Calculated properties

tetragonal NiSe(101) surface (space group P42/mnm), 9.3 Å thick by DFT (LDA) (remark: doubtful: it includes the strain energy of another functional's geometry) → surface energy σ 0.77 J/m2
monoclinic Co3Ga2SnGe (space group C2/c) by PET-OMat-S (machine-learned potential) → enthalpy of formation -0.14 eV per atom
MgPdF4 (space group Cmmm) by DFT-HSE06 (remark: doubtful) → calculated electronic band gap 1.00 eV
monoclinic Sr2Cu(010) surface (space group C2/m), 4.3 Å thick by DFT-r2SCAN → work function φ 2.53 eV
SrHOI (space group Pnma), (110) surface, 9.2 Å film by vdW-DF-cx (remark: doubtful: it includes the strain energy of another functional's geometry) → surface energy σ 0.61 J/m2
monoclinic Ag2SiTe3(010) surface (space group P21/c), 10.9 Å thick by optB88-vdW → ionization energy 5.08 eV
tetragonal NaAgC2 (space group P4/mmm), neutral silver interstitial (Ag_i), 32-atom supercell by DFT-r2SCAN (remark: doubtful: the moment doesn't fit the electron count, so bands are partly filled on this k-mesh) → calculated largest Eg near the Fermi energy 0.467 eV, calculated energy gap between occupied and unoccupied states 0.000 eV
tetragonal SrAuF4 (space group I4/mcm), fluorine-site selenium (Se_F), substitution level 1/16 by DFT-PBEsol → substitutional energy 3.06 eV
orthorhombic Li3SbS4 (space group Pmn21) by PET-OMAD-S (machine-learned potential) → enthalpy of formation -0.85 eV per atom
Hf2TaNbC4 (space group I4/mmm), Cl substituting for C (next to 4 Hf, 1 Nb and 1 Ta), 1 in 16 by TM → substitutional energy 2.01 eV
V3SiGe5 (space group C2) by OFR2 (remark: doubtful: it includes the strain energy of another functional's geometry) → enthalpy of formation -0.18 eV per atom
tetragonal BaCu2Sb2 (space group P4/nmm), neutral barium monovacancy (V_Ba), 30-atom supercell, elemental reference states by MACE-MPA-0 (machine-learned potential) → ΔEf 3.41 eV
rhombohedral Cr2AlC(11-20) surface (space group R3m), 8.4 Å thick by DFT-PBEsol → magnetic moment 0.39 μ_B/atom
tetragonal Ti3Ni2(110) surface (space group P4/mmm), 6.3 Å thick by DFT-PBEsol → work function φ 4.01 eV
trigonal RaCa2As2(11-20) surface (space group P-3m1), 9.7 Å thick by HISS (remark: doubtful: it includes the strain energy of another functional's geometry) → surface energy σ 0.71 J/m2
tetragonal GaAlSb2(110) surface (space group I-42d), 8.7 Å thick by DFT-r2SCAN → calculated electronic band gap 0.94 eV
monoclinic Ca3YZr2N6 (space group C2/m) by DFT-HSE06 → calculated electronic band gap 0.00 eV
cubic Y4Bi3 (space group I-43d), bismuth-site antimony (Sb_Bi), substitution level 1/12 by DFT-PBEsol → substitutional energy -0.56 eV
rhombohedral YSc3In4N8 (space group R3m), nitrogen-site oxygen (O_N) (site 2 of 8), 12.5% O doping by r2SCAN+D3(BJ)+SOC → calculated largest Eg near the Fermi energy 0.203 eV, calculated energy gap between occupied and unoccupied states 0.000 eV
Sr2Cu3Al6 (space group P31m), neutral N interstitial, 33-atom cell by DFT-PBEsol → D(E) averaged from about 0.4 eV below to about 0.4 eV above EF 0.433 states/eV per atom
Zr4Pd2Bi3Sb3 (space group Fmm2) by DFT-r2SCAN → average distance between Bi and its 5 nearest neighbours 2.936 Å
tetragonal CrAl3 (space group I4/mmm), chromium-site iron (Fe_Cr), substitution level 1/8 by DFT-PBEsol → D(E) averaged from about 0.4 eV below to about 0.4 eV above EF 0.382 states/eV per atom, spin polarization near the Fermi level 15.80 %, net spin magnetization integrated over the cell 0.185 μ_B, maximum atom-resolved spin moment 1.984 μ_B
monoclinic MgLa2ZrO6(010) surface (space group P21/c), 11.5 Å thick by WC (remark: doubtful: it includes the strain energy of another functional's geometry) → surface energy σ 1.30 J/m2
tetragonal NbVMo6 (space group P4/mmm), molybdenum-site rhenium (Re_Mo) (site 2 of 3), substitution level 1/24 by vdW-DF-cx → D(E) averaged from about 0.4 eV below to about 0.4 eV above EF 0.543 states/eV per atom
VRuGa (space group I4mm), Mo substituting for V, 1 in 9 by DFT-r2SCAN → cell parameter a 3.011 Å, unit-cell parameter c 9.003 Å, mean dopant–neighbour distance over the 14 closest atoms 2.787 Å, relative variation of the volume per atom 0.770 %
monoclinic Ba2ThAg2Se5(100) surface (space group C2/m), 6.3 Å thick by r2SCAN+D3(BJ) → surface energy σ 0.70 J/m2
monoclinic BiPTe3 (space group C2/m) by r2SCAN+D3(BJ) → enthalpy of formation 0.00 eV per atom
triclinic Pb7STe6 (space group P-1), neutral lead antisite on the tellurium site (Pb_Te) (site 2 of 3), 28-atom supercell, elemental reference states by r2SCAN+rVV10 → ΔEf 2.42 eV
monoclinic Ba4RhO (space group P2/m), neutral rhodium monovacancy (V_Rh), 24-atom supercell by DFT-HSE06 → D(E) averaged from about 0.4 eV below to about 0.4 eV above EF 0.609 states/eV per atom
MgNi4O8 (space group R-3m), S substituting for O (3-fold site), 1 in 16 by optPBE-vdW (remark: not the ground state) → calculated energy gap between occupied and unoccupied states 0.000 eV
monoclinic BaSbAs2 (space group C2/m) by DFT-r2SCAN → D(E) averaged from about 0.4 eV below to about 0.4 eV above EF 0.091 states/eV per atom
Ba4GeP (space group Fddd), neutral P vacancy, 24-atom cell by DFT-PBEsol → D(E) averaged from about 0.4 eV below to about 0.4 eV above EF 0.745 states/eV per atom